Crystal & Symmetry & Case & Method & Theoretical VBM–CBM gap [eV] \\
\hline
Sr$_{2}$Ca$_{2}$Bi$_{2}$Se & I4/mmm & pressure: 2 GPa & DFT-HSE06 & 1.05 \\
Ca2OPo & P4/nmm & - & mBJ & 2.41 \\
Ag$_{2}$Cr$_{3}$NbS$_{8}$ & R$\bar{3}$m & FM configuration & DFT-PBEsol & 0.00 \\
iron monotelluride & P6$_{3}$/mmc & - & MS2 & 0.00 \\
calcium silicofluoride & R$\bar{3}$ & - & DFT-HSE06 & 9.78 \\
InCuO & P2$_{1}$/m & pressure: 4.5 GPa & DFT-r2SCAN & 0.00 \\
Zr$_{3}$Se & Cmcm & - & DFT-PBEsol & 0.00 \\
TaMo$_{6}$Cr & Cm & - & DFT-HSE06 & 0.00 \\